ScMn₂SiC (Cmcm, orthorhombic) by DFT (r2SCAN) -> stiffness matrix element C11 218 GPa, stiffness matrix element C12 125 GPa, stiffness matrix element C13 98.9 GPa, stiffness matrix element C22 260 GPa, stiffness matrix element C23 83.7 GPa, stiffness matrix element C33 312 GPa
YbCr₄Al₈ (I4/mmm, tetragonal) by DFT (r2SCAN) -> mean Cr spin moment together with the spin it induces in its surroundings 3.3 μ_B
SrHfSi₂O₇ (C2, monoclinic) by DFT (r2SCAN) -> linear pressure coefficient of Eg 40.7 meV/GPa, calculated V(dE_g/dV) -5.70 eV, calculated aV (lowest direct gap) -5.70 eV, K 140 GPa
CrV₅(PO₄)₆ (P1, triclinic) by r²SCAN+U -> magnetization M 0.03 μB per atom
Ag₂MnF₆ (P4₂/mnm, tetragonal) by r²SCAN+U -> dNN(Mn–F) 1.82 Å, dNN(Ag–F) 2.35 Å
YAg₂IO₆ (R-3, rhombohedral) by DFT (r2SCAN) -> dNN(I–O) 1.88 Å, dNN(Y–O) 2.26 Å, dNN(Ag–O) 2.35 Å
Ti₃CoN (Cmcm, orthorhombic) by DFT (r2SCAN) -> volume-specific absorption cross-section σ_abs/V of a small sphere in H₂O (400–700 nm) 12 μm²/μm³, volume-specific absorption cross-section σ_abs/V of a small sphere in H₂O (700–1350 nm) 4.4 μm²/μm³
Ca2Zn2Si3 (Cmcm) by DFT (r2SCAN) -> free-carrier plasma energy without interband screening 2.53 eV, lowest principal unscreened plasma frequency 1.60 eV, lowest plasmon excitation energy 14.60 eV, solar energy absorption of an opaque layer 49 %, visible light transmittance of a 10 nm film 24 %, width of the energy range where the principal components of Re ε differ in sign 0.23 eV
Sc₂ZnAl₃ (P6₃/mmc, hexagonal) by DFT (r2SCAN) -> intensity reflection coefficient at 450 nm 54 %, intensity reflection coefficient at 550 nm 54 %, intensity reflection coefficient at 633 nm 56 %, intensity reflection coefficient at 650 nm 57 %
CaTa₂Ir₂ (I4/mmm, tetragonal) by DFT (r2SCAN) -> mean net atomic charge of Ca from Bader analysis 1.42 e, mean net atomic charge of Ta from Bader analysis 1.27 e, mean net atomic charge of Ir from Bader analysis -1.98 e
Hf₂Zr₃Al (Pmc2₁, orthorhombic) by DFT (r2SCAN) -> mean atomic volume 21.8 A^3/atom
Y3RhGa5 (P-62m) by DFT (r2SCAN) -> intensity reflection coefficient at 450 nm 54 %, intensity reflection coefficient at 550 nm 54 %, intensity reflection coefficient at 633 nm 53 %, intensity reflection coefficient at 650 nm 53 %